- pyrite-type CdSe2 (Pa-3, #205): r2SCAN+rVV10 square root of the per-axis mean-square displacement (MSD) of Cd at 0 K 0.047 Å, square root of the per-axis mean-square displacement (MSD) of Se at 0 K 0.044 Å